DFT results

Within r2SCAN+DMFT at 600 K with U = 10 eV and no U on the anions, paramagnetic, at long wavelengths, ilmenite-type manganese metastannate (u: 10.0, double counting: following, bands: r2scan, kelvin: 600, wavelength: 633) is found to have a static electronic refractive index (DFT+DMFT) of 2.05.

Within r2SCAN+DMFT at 600 K with no U on the anions, paramagnetic, at long wavelengths, SrV2O6 (strontium metavanadate) (Pnma) is found to have a static electronic refractive index (DFT+DMFT) of 2.25.